Simulation summary

ordered In₀.₇₅Al₀.₂₅P₀.₂₅As₀.₇₅ (Pmm2, No. 25); r²SCAN; calculated band gap: 0.75 eV